Computed values

At the DFT (PBE) level, MgZn2O3 (Imm2) shows an energy relative to the C2 order with 56% unlike pairs of -0.135 meV/atom.